Simulation summary

* an O vacancy near the interface of SiO2 on 4H-SiC(1-100), 3.1 Å into the amorphous SiO2 from interface 1, at a site bonded to 2 Si, Fermi level at the VBM of 4H-SiC, against O2 molecules: HISS (remark: one site in one model; not checked against measurements) formation energy (charge 0) 6.15 eV
* Ta solute at a Σ7 (111) twist boundary in fcc Cu, one solute atom per 1.16 nm²: DFT-PBEsol (remark: only its sign in r2SCAN was checked against measurements) Rice-Wang change in the work of separation per solute atom (negative if embrittling) (solute left where the cleavage finds it) 0.71 eV
* α-gallia [R-3c], K_Ga, with the pure elements as reservoirs: r²SCAN with HSE06 band edges + a polaron self-interaction correction (remark: not converged with the cell's size; not checked against measurements) formation energy with Fermi level in mid gap 6.30 eV, most stable charge with Fermi level in mid gap -1 e
* amorphous Al2O3 on amorphous In3GaZn2O8, added F atom (bonded to 1 Al at 1.83 Å and 1 Ga at 1.95 Å with an angle of 133°; 0.7 Å into the amorphous In3GaZn2O8 from the interface) at an O vacancy with added 2 F (charge 0; 0.7 Å into the amorphous In3GaZn2O8 from the interface) in a stack: PBEsol ΔSCF on HSE06 geometries (remark: atoms' shifts narrowly missed their lab check; one small model of the interface) core-level F 1s binding energy (from the valence band maximum of amorphous In3GaZn2O8, calibrated to one measured line) 683.89 eV